We ran GW (G0W0@r2SCAN) on orthorhombic potassium stannate (K2SnO3) (Pnma) (start: r²SCAN) and found that its calculated band gap is 4.88 eV.
We ran DFT-HSE06 on orthorhombic Li2MgO2 (Ibca) and found that its calculated band gap is 5.60 eV.
When CaSnF6 (P-31c) is calculated with DFT-HSE06, the calculated band gap is 7.81 eV.
When Mg15BAsS15 (R3m) is calculated with r2SCANh, the calculated band gap is 3.13 eV.
When monoclinic calcium gallate is calculated with G0W0 with spin-orbit coupling, the calculated band gap is 5.53 eV.
When monoclinic Ag12Cd5Sn5TcSiTe12Se12 (C2) is calculated with r2SCAN+rVV10, the calculated band gap is 0.00 eV.
We ran DFT-HSE06 on rhombohedral Gd12CuIn3O24 (R-3) and found that its calculated band gap is 2.84 eV.
We ran DFT-r2SCAN on hexagonal VAl12 (P63/m) and found that its calculated band gap is 0.00 eV.
We ran DFT-HSE06 on Cs7Zn12InSe16 (Cm) and found that its calculated band gap is 3.25 eV.
When rhombohedral (NH4)6Tl3Mg8RuF27 (R-3) is calculated with DFT-HSE06, the calculated band gap is 4.24 eV.
We ran DFT-r2SCAN on orthorhombic Pd2AuAs6 (Pca21) and found that its calculated band gap is 0.00 eV.
When rhombohedral Zn4In8Se15S (R3m) is calculated with G0W0 with spin-orbit coupling, the calculated band gap is 1.24 eV.
We ran DFT-HSE06 on monoclinic Hg3Ti5Br4Cl6 (Cm) and found that its calculated band gap is 1.14 eV.
When triclinic Hf9N10H2 (P-1) is calculated with DFT-r2SCAN, the calculated band gap is 0.00 eV.
We ran DFT-HSE06 on ilmenite-type calcium metaplumbate and found that its calculated band gap is 2.83 eV.
We ran DD-r2SCANH with spin-orbit coupling on Ti2SnO6 (P-31m) and found that its calculated band gap is 3.92 eV.
When orthorhombic Bi2Se2S (Pnma) is calculated with DD-r2SCANH with spin-orbit coupling, the calculated band gap is 1.08 eV.
When Sc2GaAlO6 (R3m) is calculated with HSE06+D3, the calculated band gap is 5.24 eV.
When Zn15GeTe16 (I-43m) is calculated with DFT-HSE06, the calculated band gap is 1.56 eV.
We ran DFT-HSE06 on cubic AcSCl (F-43m) and found that its calculated band gap is 4.73 eV.
When monoclinic BiSb7Te12 (C2/m) is calculated with DFT-HSE06, the calculated band gap is 0.48 eV.
When monoclinic Y4N2Po3 (C2/m) is calculated with DFT-HSE06, the calculated band gap is 0.70 eV.
We ran DFT-HSE06 on triclinic BiAs3O6 (P-1) and found that its calculated band gap is 4.15 eV.
When orthorhombic ScAl3O6 (Pna21) is calculated with DFT-HSE06, the calculated band gap is 6.93 eV.
When ilmenite-type sodium niobate is calculated with DFT-HSE06, the calculated band gap is 5.76 eV. When NaNbO3 (Pbcm) is measured, the band gap is 3.4 eV (approximate typical value).
We ran r2SCANh on CaUHf22O24N16 (P1) and found that its calculated band gap is 2.63 eV.
When rhombohedral Mo3OS3 (R-3) is calculated with DFT-r2SCAN, the calculated band gap is 0.00 eV.
We ran DD-RSH-CAM with spin-orbit coupling on tetragonal Zn5P2Se2 (P-4m2) and found that its calculated band gap is 1.63 eV.
We ran DFT-HSE06 on ErCuO2 (R-3m) (remark: 4f levels left out) and found that its calculated band gap is 3.96 eV.
When trigonal SrVTeO6 (P312) is calculated with DFT-HSE06, the calculated band gap is 3.00 eV.
We ran DFT-HSE06 on orthorhombic NaHfBO4 (Pnma) and found that its calculated band gap is 5.84 eV.
When triclinic Gd4CuHf2O12 (P-1) is calculated with DFT-HSE06, the calculated band gap is 2.46 eV.